| compound | symmetry | case | functional | remark | result |
|---|---|---|---|---|---|
| Fe9Co5Ni2 | #123 | -1.2% uniaxial strain along [100] | PET-OMat-S (machine-learned potential) | - | ΔE vs. the undeformed cell 0.427 meV per atom; applied uniaxial stress (σ > 0 for tension) -0.964 GPa |
| TaCrP8 | #5 | +1% biaxial strain in the (001) plane | PET-OMat-S (machine-learned potential) | - | ΔE vs. the undeformed cell 3.141 meV per atom; mean in-plane stress σ∥ (positive = tensile) 3.054 GPa |
| ordered Sc0.5In0.5N | #166 | +2% biaxial strain in the (10-10) plane | MACE-MPA-0 (machine-learned potential) | - | ΔE vs. the undeformed cell 8.626 meV per atom; mean in-plane stress σ∥ (positive = tensile) 5.433 GPa |
| ZrMoN2 | #166 | +6.75% shear strain between [0001] and [11-20] | PET-OMat-S (machine-learned potential) | - | ΔE vs. the undeformed cell 29.60 meV per atom; τ_shear 12.73 GPa |
| GaAlO3 | #8 | +1% biaxial strain in the (001) plane, other dimensions held | SevenNet-l3i5 (machine-learned potential) | - | ΔE vs. the undeformed cell 2.527 meV per atom; mean in-plane stress σ∥ (positive = tensile) 3.867 GPa |
| ordered Hf0.25Ti0.75O2 | #21 | +2.4% uniaxial strain along [010], other dimensions held | GFN1-xTB (tight binding) | - | ΔE vs. the undeformed cell 2.031 meV per atom; applied uniaxial stress (σ > 0 for tension) 2.531 GPa |
| PbSn4S5 | #139 | +1.6% biaxial strain in the (001) plane, other dimensions held | DFT-PBEsol | - | ΔE vs. the undeformed cell 5.902 meV per atom; mean in-plane stress σ∥ (positive = tensile) 2.421 GPa |
| TiSO5 | #62 | +0.8% biaxial strain in the (100) plane | DFT-PBE | - | ΔE vs. the undeformed cell 0.596 meV per atom; mean in-plane stress σ∥ (positive = tensile) 1.197 GPa |
| ZrNbMn | #74 | -1.6% uniaxial strain along [001] | SevenNet-0 (machine-learned potential) | doubtful: it relaxed to a cell whose proportions differ from the given one's by over 8% | ΔE vs. the undeformed cell 0.729 meV per atom; applied uniaxial stress (σ > 0 for tension) -0.906 GPa |
| PbSnO2 | R3m | +3% biaxial strain in the (0001) plane, other dimensions held | DFT (LDA) | - | ΔE vs. the undeformed cell 15.99 meV per atom; mean in-plane stress σ∥ (positive = tensile) 4.553 GPa |
| ordered Ge0.5Si2.5N4 | #82 | -0.8% biaxial strain in the (001) plane | PET-OMat-S+D3(BJ) (machine-learned potential) | - | ΔE vs. the undeformed cell 1.430 meV per atom; mean in-plane stress σ∥ (positive = tensile) -2.890 GPa |
| ordered Cd0.5Hg0.5I2 | #115 | -0.75% biaxial strain in the (001) plane | PBE+D3(BJ) | - | ΔE vs. the undeformed cell 0.323 meV per atom; mean in-plane stress σ∥ (positive = tensile) -0.154 GPa |
| CaMgPt6O8 | #200 | +3% biaxial strain in the (110) plane | DFT-PBE | - | ΔE vs. the undeformed cell 11.26 meV per atom; mean in-plane stress σ∥ (positive = tensile) 5.138 GPa |
| Cr3P | #82 | +1% biaxial strain in the (001) plane | MACE-MPA-0 (machine-learned potential) | doubtful | ΔE vs. the undeformed cell 2.583 meV per atom; mean in-plane stress σ∥ (positive = tensile) 3.617 GPa |
| BaCaTi2O6 | #44 | +1% biaxial strain in the (100) plane | rigid-ion Morse (force field) | doubtful | ΔE vs. the undeformed cell 2.627 meV per atom; mean in-plane stress σ∥ (positive = tensile) 3.407 GPa |
| gallium monoarsenide | - | +2.25% shear strain between [110] and [001] | r2SCAN+D3(BJ) | - | ΔE vs. the undeformed cell 2.120 meV per atom; τ_shear 1.369 GPa |
| ScInGaAlO6 | R3 | -3% biaxial strain in the (0001) plane | MACE-MPA-0 (machine-learned potential) | - | ΔE vs. the undeformed cell 24.19 meV per atom; mean in-plane stress σ∥ (positive = tensile) -12.18 GPa |
| Ni3Al4 | #12 | -1% uniaxial strain along [010] | MEAM (force field) | doubtful: it relaxed to a cell whose proportions differ from the given one's by over 8% | ΔE vs. the undeformed cell 0.511 meV per atom; applied uniaxial stress (σ > 0 for tension) -1.153 GPa |
| ordered TiS1.5Se0.5 | - | atomically thin sheet, +1% uniaxial strain along a shortest lattice vector | DFT (LDA) | - | ΔE vs. the undeformed cell 0.593 meV per atom; uniaxial stress as force per unit width (positive for tension) 0.765 N/m |
| HgCdSeTe | #25 | -4.5% biaxial strain in the (010) plane | Stillinger-Weber (force field) | - | ΔE vs. the undeformed cell 32.48 meV per atom; mean in-plane stress σ∥ (positive = tensile) -3.764 GPa |
| HfTiMo2C4 | C2/m | -3% uniaxial strain along [010], other dimensions held | PET-MAD-S 1.6 (machine-learned potential) | - | ΔE vs. the undeformed cell 15.20 meV per atom; applied uniaxial stress (σ > 0 for tension) -15.42 GPa |
| MoReS2Se2 | - | atomically thin sheet, +0.8% biaxial strain in its plane | PET-OMat-S (machine-learned potential) | - | ΔE vs. the undeformed cell 1.263 meV per atom; average in-plane stress (tensile positive) 0.820 N/m |
| CdZnTe2 | P-4m2 | -3% biaxial strain in the (001) plane | bond-order (force field) | - | ΔE vs. the undeformed cell 8.740 meV per atom; mean in-plane stress σ∥ (positive = tensile) -1.570 GPa |
| hexagonal trisodium antimonide | #194 | +1% uniaxial strain along [1-100] | PET-OMat-S (machine-learned potential) | - | ΔE vs. the undeformed cell 0.290 meV per atom; applied uniaxial stress (σ > 0 for tension) 0.309 GPa |